Computed values

vdW-DF-cx predicts that the (110) face of tetragonal SrGeN2 (I-42d, No. 122) (8.0 Å slab) has an ionization potential (IP) of 3.73 eV.
HSE06 gives the (010) face of monoclinic Sc2Se3 (P21/m, No. 11) (5.7 Å slab) an ionization potential (IP) of 5.93 eV.
PBEsol predicts that the (10-11) surface of Na2Li2PbSb2 (R-3m) (8.4 Å film) has an ionization potential (IP) of 3.73 eV.
r2SCAN gives the (001) face of orthorhombic BaZnSe2 (Pnma, No. 62) (7.6 Å slab) an ionization potential (IP) of 4.92 eV.